Computed values

Crystal; Space group; System; Method; Remark; Result
Ga3AlN4; Pm; Fe on Al's site; r2SCAN, against HSE06's band edges; -; "defect's donor level, below the conduction-band bottom 3.09 eV; defect's acceptor level, above the valence-band top 3.19 eV; defect's deepest level, from the nearer band edge 0.62 eV"
monoclinic Mg₇Al₂₂O₄₀; #8; bromine at an interstitial site (Brᵢ); r2SCAN, against HSE06's band edges; -; "defect's donor level, below the conduction-band bottom 3.16 eV; defect's acceptor level, above the valence-band top 2.72 eV; defect's deepest level, from the nearer band edge 2.72 eV"
ZrW2O8; P213; Rh on Zr's site; r2SCAN, against HSE06's band edges; -; "defect's donor level, below the conduction-band bottom 3.83 eV; defect's acceptor level, above the valence-band top 2.06 eV; defect's deepest level, from the nearer band edge 2.06 eV"
tetragonal NaB₃; #127; rhodium-on-sodium substitution (RhNa); r2SCAN, against HSE06's band edges; -; "defect's donor level, below the conduction-band bottom 1.44 eV; defect's acceptor level, above the valence-band top 1.30 eV; defect's deepest level, from the nearer band edge 0.25 eV"
weberite-type La₃TaO₇; -; nickel at an interstitial site (Niᵢ); r2SCAN, against HSE06's band edges; -; "defect's donor level, below the conduction-band bottom 1.33 eV; defect's deepest level, from the nearer band edge 1.65 eV"
Nb12WO33; C2; Cr on Nb's site; r2SCAN, against HSE06's band edges; -; "defect's donor level, below the conduction-band bottom 1.94 eV; defect's acceptor level, above the valence-band top 2.18 eV; defect's deepest level, from the nearer band edge 1.50 eV; peak of the defect's emission 0.86 eV; defect's classical barrier to capture 0.17 eV"
monoclinic HgCd₂Te₃; #9; lithium at an interstitial site (Liᵢ); a hydrogen-like model (on r2SCAN+rVV10's band mass); a hydrogen-like estimate; "defect's donor level, below the conduction-band bottom 0.01 eV; defect's deepest level, from the nearer band edge 0.01 eV"
monoclinic Ba₂SiTe₄; #11; cobalt at an interstitial site (Coᵢ); r2SCAN+rVV10, against HSE06's band edges; -; "defect's donor level, below the conduction-band bottom 0.59 eV; defect's acceptor level, above the valence-band top 1.70 eV; defect's deepest level, from the nearer band edge 0.59 eV"
B1 zinc oxide; -; nitrogen at an interstitial site (Nᵢ); r2SCAN, against HSE06's band edges; -; "defect's donor level, below the conduction-band bottom 1.00 eV; defect's acceptor level, above the valence-band top 2.14 eV; defect's deepest level, from the nearer band edge 1.00 eV"
monoclinic scandium oxide; -; cobalt-on-scandium substitution (CoSc); r2SCAN, against HSE06's band edges; -; "defect's donor level, below the conduction-band bottom 3.79 eV; defect's acceptor level, above the valence-band top 2.50 eV; defect's deepest level, from the nearer band edge 2.50 eV"
rhombohedral ordered In₁.₅Ga₀.₅O₃; #148; fluorine at an interstitial site (Fᵢ); r2SCAN, against HSE06's band edges; -; "defect's donor level, below the conduction-band bottom 1.05 eV; defect's acceptor level, above the valence-band top 1.95 eV; defect's deepest level, from the nearer band edge 1.05 eV"
SiO2; Pm-3m; O vacancy; r2SCAN, against HSE06's band edges; -; "defect's donor level, below the conduction-band bottom 6.16 eV; defect's deepest level, from the nearer band edge 1.22 eV"
orthorhombic Ca₅Ga₆O₁₄; #36; lithium at an interstitial site (Liᵢ); a hydrogen-like model (on r2SCAN's band mass); a hydrogen-like estimate; "defect's donor level, below the conduction-band bottom 0.05 eV; defect's deepest level, from the nearer band edge 0.05 eV"
cubic ordered InSb₀.₂₅As₀.₇₅; #215; sodium at an interstitial site (Naᵢ); a hydrogen-like model (on r2SCAN+rVV10's band mass); a hydrogen-like estimate; "defect's donor level, below the conduction-band bottom 0.00 eV; defect's deepest level, from the nearer band edge 0.00 eV"
β-Ga2O3; C2/m; interstitial Ag; a hydrogen-like model (on r2SCAN's band mass); a hydrogen-like estimate; defect's donor level, below the conduction-band bottom 0.03 eV
Ag2InBSe4; I-4; interstitial Na; r2SCAN, against HSE06's band edges; -; "defect's donor level, below the conduction-band bottom 0.05 eV; defect's acceptor level, above the valence-band top 1.46 eV; defect's deepest level, from the nearer band edge 0.05 eV"